[HSE06 on r²SCAN geometries] gallium zinc oxide (amorphous, 2 Ga per 1 Zn), O atom (bonded to 1 Ga and 2 Zn at 1.85 to 1.94 Å), no defects, quench #8 (remark: such values missed their lab check; a learned potential made the glass): ¹⁷O quadrupolar coupling constant C_Q = 5.06 MHz
[DFT (r2SCAN)] gallium zinc oxide (amorphous, 1 Ga per 5 Zn), O atom (bonded to 2 Ga and 1 Zn at 1.83 to 1.95 Å), no defects, quench #3 (remark: such values missed their lab check; a learned potential made the glass): ¹⁷O quadrupolar coupling constant C_Q = 4.26 MHz, EFG asymmetry parameter η = 0.81